crystal & space group & case & method & remark & result & expt. \\
\hline
ordered WSe$_{1.5}$S$_{0.5}$ & - & sheet & DFT-PBE & - & electron effective mass 0.36 m₀ & - \\
Bi1 Ga2 La1 O6 & No. 123 & P = 12 GPa & mBJ & doubtful & direction-averaged hole mass m$_h$ (harmonic mean) 1.367 m₀ & - \\
Ba3 Se1 Te2 & No. 156 & P3m1 configuration, 31% heteroatomic pairs & hybrid DFT (HSE06) & doubtful: it includes the strain energy of another functional's geometry & relative energy vs. the P$\bar{6}$m2 ordering with 38% heteroatomic pairs -6.475 meV/atom & - \\
WMo3S6Se2 & P3m1 & +3% biaxial strain in the (0001) plane & PBE+D3(BJ) & - & atomic volume 18.7 Å³ per atom & - \\
Bi2O2Se & I4/mmm & - & SevenNet-0 (machine-learned potential) & - & modulus of rigidity (Hill average) 24.37 GPa; polycrystalline Young's modulus (Hill) 66.06 GPa; C$_{11}$ 135.4 GPa; C$_{12}$ 71.67 GPa; C$_{13}$ 43.12 GPa; C$_{33}$ 110.7 GPa & Young's modulus 59.9 GPa \\
Cl2 Cu1 Li1 & No. 166 & - & DFT-PBE & - & calculated E$_g$^dir 1.971 eV & - \\
VAl3 & I4/mmm & on the lattice of NbAl3 & DFT-PBEsol & - & avg. NN distance r$_{NN}$ 2.705 Å; mean V-site bond distance (CN = 12) 2.817 Å & - \\
WRe2SnTe8 & Pm & at 2 GPa & PBE+D3(BJ) & - & unit cell dimension a 6.327 Å; b-axis length 3.380 Å; unit cell dimension c 13.63 Å; density 9.702 g/cm^3; avg. NN distance r$_{NN}$ 2.746 Å; minimum first-shell distance around Sn 2.868 Å & - \\
ordered Ga$_{0.75}$Al$_{0.25}$P & No. 8 & +2% equibiaxial strain in (010) & GFN1-xTB (tight binding) & - & E(ε) − E(0) 7.679 meV/atom; mean in-plane stress (negative in compression) 2.710 GPa & - \\
Nb1 O6 Sr2 Ti1 & No. 123 & - & TPSS & - & electronic density of states near the Fermi level (within about 0.2 eV) 0.189 states/eV per atom & - \\
Mo1 Ni6 Si6 & No. 191 & +2.4% equibiaxial strain in (0001) & optB86b-vdW & - & calculated E$_g$ 0.00 eV & - \\
ordered Hg$_{0.5}$Zn$_{0.5}$S & No. 8 & - & DFT-PBEsol & - & calculated E$_g$^dir 0.460 eV & - \\
isoferroplatinum (Pt$_3$Fe) & - & - & DFT-PBE & not the ground state & magnetization M 1.10 μ_B/atom & Pt3Fe (disordered, Fm-3m): saturation moment per atom 1 μB (disordered by plastic deformation, 24.9 at.% Fe) \\
P1 Rh2 & No. 225 & - & DFT (LDA) & - & electronic density of states near the Fermi level (within about 0.2 eV) 0.309 states/eV per atom; mean Fermi speed 8.783 10⁵ m/s & - \\
α-CsCrCl$_3$ & No. 194 & spin-restricted & DFT-PBE & doubtful & E − E(FM start) 1358 meV per Cr atom & - \\
C2 Y1 Zn3 & No. 191 & - & WC & - & ΔH$_f$ 0.53 eV/atom & - \\